| crystal | symmetry | theory | formation energy per atom [eV atom⁻¹] |
|---|---|---|---|
| CsHfAsSe | P21/m, monoclinic | r²SCAN | -1.2 |